Crystal; Case; Functional; Remark; Result
Al2O3 film on the GaN(0001) substrate; "Al atom (bonded to 4 O at 1.76 to 1.80 Å; 2.5 Å from the defect's centre; 1.6 Å into the amorphous Al2O3 from the interface at the N face (000-1) of GaN) at an N vacancy (charge +1; 0.9 Å into the GaN from the interface at the N face (000-1) of GaN) in a stack"; HSE06 ΔSCF; "atoms' shifts narrowly missed their lab check; one small model of the interface; the glass has partly ordered; the frozen core made Al's shifts 12% off in test molecules"; aluminum 2p binding energy minus its average over the interior of the amorphous Al2O3 lacking the defect 0.92 eV
H-terminated Si(111) (one H per surface Si) after addition of 1.7 HF per nm²; recoil ejection of Si(SiH)F2 from the surface, T = 0 K, supercell area 1.15 nm², outward normal recoil of the whole Si(SiH)F2 species, with its Si atom 2.98 Å deeper than the topmost atom and 3 Si–Si bonds to the surface; r2SCAN; this method missed its lab check on differences between elements' cohesive energies; unrelaxed binding energy of Si(SiH)F2 (cost of removal as a neutral unit, all atoms fixed) 7.12 eV